PBEsol+SOC gives SrCrF6 in #166 a largest atomic spin magnetic moment of 1.902 Bohr magnetons and a max. abs. orbital moment on a single atom of 0.145 Bohr magnetons.